Simulation summary

initially bare (-111) surface of monoclinic ZrO2 with sulfur replacing 0.8 oxygen atoms per square nanometer, reaction O(surface) + H2S(g) → S(surface) + H2O(g), 1.33 nm² cell | rev-vdW-DF2//r2SCAN+rVV10 (remark: not checked against measurements) | mean ΔE_rxn from zero up to this coverage -0.36 eV
bare Ru(0001), reaction RuO4 → RuO3* + O* at a full inhibitor layer of HCOOH (bound by HCOOH → CHO2* + ½ H2; 7.6 per nm²), 1.57 nm² cell | rev-vdW-DF2//r2SCAN+rVV10 (remark: not checked against measurements; other bonds change too; the top may be a constrained point on the way into the layer) | E_TS − E(separated reactants) 0.20 eV | transition-state energy difference between the inhibited and uninhibited surfaces (inhibited − uninhibited, each at its best site) 4.74 eV
O vacancy near the a-Al2O3/c-In2O3(001) (bixbyite) interface, 7.2 Å into the bixbyite In2O3 from interface 2, total charge 0, reaction: the O vacancy + H2 → 2 H on its cations | RPBE + transition-state theory with a kT/h prefactor (remark: one path at one site in one model; an end point may not be fully relaxed; not checked against measurements) | common logarithm of the zero-point-corrected back-reaction rate in s⁻¹ at 125 °C 0.0 | common logarithm of the zero-point-corrected back-reaction rate in s⁻¹ at 400 °C 5.5
hexagonal WS2 (2H, P63/mmc) with 6.25% Br occupancy of the S site (2.3×10²¹ Br atoms/cm³), bulk layered crystal, periodic array of neutral dopants, at the undoped r2SCAN+rVV10 lattice, no spin-orbit coupling | r2SCAN on r2SCAN+rVV10 geometries (remark: not checked against measurements) | E_F relative to the CB edge (undoped host, rigid bands, equal number of added electrons) 0.272 eV | density of states at the Fermi energy for a rigid-band model of the pristine host with equal electron density 1.6e+22 per eV per cm³
elementary step WO(OH)* + * → WO2* + H* on tetragonal WSi2(112) with Si termination | optB88-vdW//rev-vdW-DF2 (remark: this method puts whole depositions too far uphill; the surface itself rearranges) | ΔE_rxn (species adsorbed separately) -0.65 eV
dimerized Si(100) (2×1) fully covered by OH/H pairs, one per dimer, with the OH groups in line along one side of the row, surface Si atom (bonded to O and Si, and to 2 F and N of the adsorbate; 0.4 Å below the adsorbate-free surface's top heavy atom) beside reacted NF3 (split into N (on Si) and 3 × F (on Si)), coverage 0.85 per nm² | r2SCAN+rVV10 (remark: other products may be lower) | bond distance R(Si–O) 1.68 Å | Si–Si bond length 2.52 Å | length of the shortest silicon–fluorine bond to the adsorbate 1.61 Å | longest Si–F bond length to the adsorbate 1.68 Å | surface–adsorbate Si–N bond length 1.84 Å
ZrO2 in the tetragonal P42/nmc structure with Ba replacing 3.12% of the cations, charge-balanced by vacancies on 1.56% of the O sites, clamped to the polar phase's (001) plane at +1% biaxial strain, in its own lowest orientation, one quasi-random Zr31BaO63 cell | r2SCAN+rVV10 (remark: this method missed its lab check; the tetragonal cell is distorted, and is tetragonal only on average; linear only in small fields) | mean static dielectric constant at fixed strain 48.9 | static permittivity normal to the film at fixed strain, with its fourfold axis in the film's plane 46.0 | lowest principal clamped static permittivity ε^S 20.3 | middle eigenvalue of the static dielectric tensor at fixed strain 44.3 | greatest principal value of the static relative permittivity tensor at zero strain change 82.1
HfO2:Zr (75 cat%) in the monoclinic P21/c phase, stress-free, one quasi-random Zr24Hf8O64 cell | r2SCAN+rVV10 (remark: not checked against measurements) | VRH bulk modulus 175 GPa | polycrystalline shear modulus in the Hill approximation 96 GPa
one excess Na atom in hydrogenated a-SiCN at 21 at.% H, charge +1, mean over cells' lowest sites | r²SCAN (remark: the glass is a bond-switching model; the guest binds to a flaw of the glass in some cells) | net atomic charge of Na from Bader analysis 0.89 e | net spin moment 0 μ_B
a-TiO2 (4.1 OH/nm²), H2O adsorbed on a full inhibitor layer of butanethiol (bound by BuSH + OH* → C4H9S* + H2O; 2.7 per nm²), 1.46 nm² cell | ωB97M-V//r2SCAN+rVV10 (remark: r2SCAN+rVV10 missed its lab check on layers' densities and losses; one patch of a glass that a learned potential made) | molecular ΔE_ads (negative for binding) -0.83 eV
Al1 Ni1 (Pm-3m), Al on Ni's site at the antiphase boundary on (110), with a shift of 1/2[1-11], after sliding sideways from the ideal structure | r²SCAN (remark: not checked against measurements) | ΔE_seg (site adjacent to the fault plane, nearest position, negative = segregation favored) -0.556 eV
amorphous In-Ga oxide (In:Ga = 1:5), O atom (bonded to 3 Ga; 3.37 Å from the defect) at interstitial H (charge +1; as a hydroxyl; nearest metals Ga at 2.3 Å, Ga at 2.6 Å, Ga at 2.6 Å, Ga at 2.7 Å and Ga at 2.9 Å) | r²SCAN (remark: not checked against measurements; a learned potential made the glass; without the cell's charged background, about 0.2 eV higher per unit of positive charge; with the core hole its sign may differ) | O 1s XPS binding energy shift (initial-state approximation) referenced to the mean of all O sites in the defect-free film -0.29 eV | O 1s binding energy shift in the initial-state approximation, relative to the same atom without the defect 0.00 eV
amorphous In-Zn oxide (In:Zn = 1:1), O atom (bonded to 2 In and 2 Zn; 3.16 Å from the defect) at interstitial H (charge -1; as a hydroxyl; nearest metals Zn at 2.5 Å, In at 2.6 Å, In at 2.7 Å, Zn at 2.8 Å and In at 2.8 Å) | HSE06 on r2SCAN geometries (remark: such values missed their lab check; a learned potential made the glass; it may ionize in a larger cell; metals trap two of the electrons, and in HSE06 such forms are almost never as stable as charge +1; includes a lasting rearrangement of the glass) | ¹⁷O quadrupolar coupling constant C_Q 2.48 MHz
gas-phase reaction SiF3(NHEt) → SiF3 + NHEt | ωB97M(2)//PBE0-D3(BJ) (remark: not checked against measurements) | BDE_298 471.4 kJ mol⁻¹
the aqueous cleavage of the Si-O bond of Si(OH)3-OSi(OH)F2 (a cluster model of SiO2) by water (helped by H3PO4), 3 further explicit waters, etchant at 1 mol/L, associative path | PBE0-D3(BJ)/SMD//B3LYP-D4 (remark: this method missed its lab check; the change with temperature is unreliable) | base-10 logarithm of the per-bond Eyring rate in s⁻¹ at 80 °C and an etchant concentration of 1 mol L⁻¹ 1.2 | base-10 logarithm of the per-bond Eyring rate in s⁻¹ at 160 °C and an etchant concentration of 1 mol L⁻¹ 1.2
gas-phase reaction Mo((CH3)3CN)2Cl2 → Mo((CH3)3CN)(NH)Cl2 + CH3C(CH2)CH3 | CCSD(T)//PBE0-D3(BJ) (remark: not checked against measurements) | reaction enthalpy at 298 K 110.1 kJ mol⁻¹
3C-SiC:Sn (F-43m, [Sn] = 1.5×10²¹ cm⁻³, 3.12% of C sites), periodic array of neutral dopants, at the undoped r2SCAN lattice, no spin-orbit coupling | HSE06 on r2SCAN geometries (remark: not checked against measurements) | conduction band velocity normalized to the undoped band's at the level one electron per dopant would reach (corrected for the dopant array's band folding) 1.01 | spectral weight of the unfolded conduction band at the hypothetical E_F for n = N_dopant 84 % | Sn character of the conduction band at the Fermi level corresponding to one electron per dopant 4.5 % | CB weight on replaced host atom (undoped, at E_F for n = N_dopant) 0.9 %
gaseous TaFCl3⁺, singlet, cation of: trichlorofluorotantalum | ωB97X-D3(BJ) | tantalum–fluorine distance 1.811 Å | center-to-ligand Ta-Cl separation 2.201 Å | ∠Cl–Ta–Cl 109 degrees | smallest angle between Ta–Cl and Ta–F bonds at the same Ta atom 109 degrees | max. bond angle Cl-Ta-F 110 degrees
a-InGaZnO4 at a low density of 5.24 g/cm³, O atom (bonded to 3 Zn; 2.99 Å from the defect) at an O vacancy (charge +2; the missing O was bonded to 1 In, 1 Ga and 1 Zn; nearest metals In at 2.2 Å, Zn at 2.7 Å, Ga at 2.8 Å, Zn at 3.0 Å and Zn at 3.2 Å) | HSE06 on r2SCAN geometries (remark: such values missed their lab check; a learned potential made the glass) | ¹⁷O quadrupolar coupling constant C_Q 4.22 MHz
added Cu atom in hydrogenated amorphous silicon carbide with 42% H (SiC:H), Fermi level at mid-gap | PBEsol on r2SCAN geometries (remark: not checked against measurements; the glass is a bond-switching model; no lower charge was tried) | ground-state charge state -1 e
interstitial H in amorphous In-Ga-Zn-O with an In:Ga:Zn atomic ratio of 1:1:4, 156-atom sample no. 5, Fermi level at the conduction band minimum, against ½H2 | r²SCAN (remark: a learned potential made the glass; not checked against measurements; includes a lasting rearrangement of the glass) | formation energy at the energetically preferred site for a hydroxyl beside a pair of trapped electrons, net charge -1 0.40 eV
bixbyite In2O3, Ge substituting for In, charge +1, on the In site with 6 O at 2.18 Å | r²SCAN (remark: such values missed their lab check, which had only other elements) | initial-state In 3d core-level binding-energy shift relative to the perfect crystal, averaged over 6 atoms 3.3 Å from the defect center 0.44 eV | initial-state In 3d core-level binding-energy shift relative to the perfect crystal, averaged over 3 atoms 3.8 Å from the defect center 0.36 eV
initially bare monoclinic HfO2(-111), then modified (added HCl: 3.1 per nm²), recoil ejection of Cl from the surface, kick along the outward normal to the Cl atom, which has 1 Cl-Hf bond to the surface and is outermost, 1.31 nm² cell at 0 K | r²SCAN | interatomic distance in the Cl–Hf bond to the surface before momentum transfer 2.49 Å | initial Bader charge of the Cl recoil atom -0.71 e | mean partial charge from Bader analysis on the hafnium attached to it before momentum transfer 2.62 e
the gas-phase dissociation ZnH(OiPr) → ZnH + OiPr | PBE0-D3(BJ)//ωB97X-D3(BJ) (remark: not checked against measurements) | dissociation energy at 0 K 3.59 eV
regular C-C bond with added O near the interface of SiO2 on the polar faces of 4H-SiC (model 4), 1.1 Å into the 4H-SiC from interface 1, the Si face, (0001), of 4H-SiC against SiO2 | HISS (remark: one site in one model; the defect moves or rebonds away from this site; not checked against measurements) | binding energy E_b referenced to an isolated O atom, positive for a bound state, with the defect charge unchanged at 0 4.15 eV | binding energy relative to an isolated O atom with the Fermi level at midgap of 4H-SiC (positive = bound) 4.15 eV | binding energy relative to an isolated O atom with the Fermi level at the conduction band minimum of 4H-SiC (positive = bound) 4.15 eV
magnesium and zirconium co-doped zinc blende GaN, 8.33 at.% Mg and 8.33 at.% Zr on the cation sublattice, stress-free, one quasi-random Ga40Mg4Zr4N48 cell | r2SCAN+rVV10 (remark: not checked against measurements) | a-axis length 4.547 Å
(100)-oriented HfF4 surface, reaction Hf(acac)3* + F* + Sn(acac)2(g) → Hf(acac)4* + SnF(acac)(g) at a top Hf atom (originally bonded to 6 F), 1.52 nm² cell | r2SCAN+rVV10 (remark: not checked against measurements; a state may be metastable; crowded by its periodic images) | energy of reaction for ligand uptake 0.53 eV
amorphous In-Ga-Zn-O (In:Ga:Zn = 2:1:1), O atom (bonded to 3 In and 1 Ga; 3.65 Å from the defect) at an O vacancy holding two H (charge +2; as one H on metal and a hydroxyl; the missing O was bonded to 3 In and 1 Zn; nearest metals Zn at 1.8 Å, In at 2.1 Å, In at 2.4 Å, In at 2.4 Å and Ga at 3.8 Å) | LAK on r2SCAN geometries (remark: such values missed their lab check; a learned potential made the glass) | ¹⁷O quadrupolar coupling constant C_Q -1.49 MHz
hydroxyl-terminated α-Al2O3(0001) (15.3 μ-OH/nm²), band of the antisymmetric Si-H stretch of SiH3 bonded to O (2 modes per cell) at the reacting site after the step O-H* + SiH3(NSi2H6) → O-SiH3* + disilazane, 1.4 nm² cell | rev-vdW-DF2 (remark: not checked against measurements; the product may have lower forms) | absolute IR intensity A per cell (E-field perpendicular to the surface) 2.4 km/mol
second transition state in the aqueous cleavage of the Ge-Te bond of GeH2(OH)-TeGeH3 (a cluster model of GeTe) by acid hydrolysis with H3O⁺, 3 further explicit waters, etchant at 1 mol/L, direct path with no adduct; at this point: Ge-O forms and Ge-Te breaks | ωB97M-V/SMD//B3LYP-D4 | Wiberg index of the scissile Ge–Te bond to the leaving group 0.79 | charge of the central Ge in Knizia's intrinsic atomic orbital scheme 0.85 e | IAO-derived partial atomic charge on the Te being displaced 0.39 e | Wiberg index for the partially formed Ge-O bond 0.07
gas-phase dissociative ionization e⁻ + GeH(NMe2)2 → GeH(NMe2)⁺ + NMe2 + 2 e⁻ | r2SCAN-D4//ωB97X-D3(BJ) (remark: not checked against measurements) | 0 K thermochemical threshold energy 9.44 eV
AlSb (F-43m), coherent twin boundary on (111), a rotation twin, with 2×10²⁰ free holes per cm³ | PBEsol on r2SCAN geometries (remark: not checked against measurements) | planar fault energy 8.8 mJ/m²